harmonic transition-state theory on optB88-vdW//rev-vdW-DF2 run on AlH₂(N(CH₃)₂)(ads) → AlH₂(ads) + N(CH₃)₂(ads) on RhAl(110) (Al/Rh-terminated) (remark: the same calculation in rev-vdW-DF2 missed its lab check on barriers) finished: log10(kf/s⁻¹) at 200 °C = 2.5, log10(kf/s⁻¹) at 300 °C = 4.0, log10(kf/s⁻¹) at 400 °C = 5.0, log10(k_rev/s⁻¹) at 300 °C, per site at unit coverages = 10.9, log10 of the fraction of gas-phase collisions with the surface that lead to reaction at 300 °C = 0.0
ωB97M-V//ωB97X-D3(BJ) run on ligand-exchange pathway from Ir(CH₂CHCH₂)(CO)₃ + Si₂H₆ to IrH(CO)₃ + CH₂CHCH₂SiH₂SiH₃ in the gas phase (remark: not checked against measurements) finished: enthalpy of reaction at 298 K = 12.8 kJ mol⁻¹, molar Gibbs energy change on reaction at 100 °C and a pressure of 1 bar = -3.1 kJ mol⁻¹, molar Gibbs energy change on reaction at 200 °C and a pressure of 1 bar = -7.2 kJ mol⁻¹, molar Gibbs energy change on reaction at 300 °C and a pressure of 1 bar = -11.2 kJ mol⁻¹, molar Gibbs energy change on reaction at 400 °C and a pressure of 1 bar = -15.2 kJ mol⁻¹
harmonic transition-state theory on optB88-vdW//rev-vdW-DF2 run on reaction Ni(EtCp)* → Ni(cyclo[C(CHCH3)CHCHCHCH])* + H* on Ni/Si-terminated NiSi(111) (remark: the same calculation in rev-vdW-DF2 missed its lab check on barriers; the barrier may be too low, as DFT didn't follow the whole path) finished: log10(kf/s⁻¹) at 200 °C = 6.6, log10(kf/s⁻¹) at 300 °C = 7.7, log10(kf/s⁻¹) at 400 °C = 8.5, log10(k_rev/s⁻¹) at 300 °C, per site at unit coverages = 2.2
r²SCAN ΔSCF on HSE06 geometries run on amorphous HfO2 on amorphous In3GaZn2O8, Ga atom (bonded to 4 O at 1.79 to 1.95 Å; 6.1 Å from the defect's centre; 1.1 Å into the amorphous In3GaZn2O8 from the interface) at an O vacancy with added H (charge +3; 0.3 Å into the amorphous HfO2 from the interface) in a stack (remark: atoms' shifts narrowly missed their lab check; one small model of the interface; includes a wider rearrangement of the stack; atoms move off their sites; the passivant doesn't stay bonded at the defect) finished: core-level shift (CLS) of Ga 2p from its mean binding energy inside the pristine (defect-free) amorphous In₃GaZn₂O₈ = 0.53 eV
r²SCAN run on single layer of SnS-type GeS, at +4% biaxial strain, relaxed from a polar start (remark: not checked against measurements) finished: lattice constant along the armchair direction = 4.878 Å, a_zigzag = 3.677 Å, out-of-plane distance Δz between the two surface atomic planes = 2.57 Å, polar displacement of the metal atoms along the armchair direction = 0.859 Å, in-plane polarization P_2D = 531 pC/m, effective charge per metal atom averaged over the polar displacement = 3.5 e
r²SCAN run on O_i in amorphous InGaZnO₄ generated with a cooling rate of 3 K/ps, at a site where it rests at charge 0 as a peroxide ion, with O bonded to Zn at 2.08 Å, Ga at 2.20 Å, Zn at 2.21 Å, and O bonded to Ga at 1.93 Å, In at 2.20 Å, Fermi level at the conduction band minimum, against ½O2 (remark: a learned potential made the glass; not checked against measurements, and a related check on crystals missed; one site in one model) finished: ΔEf (charge 0) = 0.55 eV, ΔEf (charge -2) = -0.63 eV
RPBE on rescaled r²SCAN geometries run on AlNi (#221), isolated 1.07 nm thick (111) slab, 13 atomic layers, both faces Al-terminated, with 7.1 N atoms/nm² adsorbed in an ordered layer on the top face, 300 K, current along [10-1] (remark: not checked against measurements) finished: ballistic conductance per unit width at E − EF = -0.2 eV = 7.50 G₀/nm, ballistic conductance per unit width at E − EF = -0.1 eV = 7.90 G₀/nm, ballistic conductance per unit width at E − EF = +0.1 eV = 7.32 G₀/nm, ballistic conductance per unit width at E − EF = +0.2 eV = 6.89 G₀/nm
RPBE run on alpha-Ti (#194), titanium vacancy hopping, path: a nearest-neighbour hop in the basal plane (remark: the same calculation in PBEsol missed its lab check) finished: migration volume (positive if pressure raises the barrier) = -1.5 Å3, dE_m/dε for in-plane biaxial strain, (001) plane (ε > 0 in tension) = 9 meV/%, (∂Em/∂ε)_min over orientations, uniaxial stress along [100], tension positive = -48 meV/%, max. dE_m/dε over orientations (uniaxial stress ∥ [100], tensile ε > 0) = 74 meV/%
r²SCAN+rVV10 run on HNMe2 adsorbed on fluorinated bixbyite In2O3(111), with 3.4 bridging F per nm², coverage 0.56 per nm², intact finished: Bader charge on the adsorbate (net, positive for electron loss) = 0.14 e, vacuum energy level shift on adsorption = -0.52 eV
HSE run on cubic diamond (C), nickel substitutional, in its lowest form at each charge finished: relaxation volume in charge state -1 with the Fermi level at the valence band maximum = 8.8 Å3, relaxation volume in charge state -1 with the Fermi level at the conduction band minimum = 8.0 Å3, dE_f/dε_∥ ((001) biaxial strain, tension positive, charge state -1, EF = E_VBM) = -457 meV/%, formation energy change per unit tensile strain under [110] uniaxial stress, q = -1, EF at the valence band maximum = -226 meV/%
PBEsol on HSE06 geometries run on monoclinic O₂Zr, defect pair of oxygen-site nitrogen and interstitial hydrogen, charge -1, spin 1/2, on the O site with 3 Zr at a mean 2.09 Å, about C1 symmetry, nucleus: H with 1 N at 1.03 Å and 2 Zr at 2.41 to 2.49 Å, part of the defect, 2.41 Å from the atom with the most spin (remark: this charge is never the stable one) finished: ¹H isotropic hyperfine coupling constant = 4.83 MHz, ¹H anisotropic hyperfine constant b (A∥ = a + 2b) = 1.59 MHz, atomic spin population (Voronoi partitioning) = 0.011 electrons
r²SCAN-D4/SMD//B3LYP-D4 run on Si-N bond breaking by 2 HF (aqueous, Si3N4 cluster model Si(NH₂)₃-NH₂), 3 further explicit waters, etchant at 1 mol/L, its parts already together, associative path (remark: this method missed its lab check; ωB97M-V's Si-N barriers are far below those from measured etch rates) finished: effective activation Gibbs energy at 25 °C (maximum rise above the lowest preceding minimum, reactants included) = 42.8 kJ mol⁻¹, log10 of the Eyring rate constant per bond (s⁻¹) at 25 °C and 1 M preassociated etchant = 5.3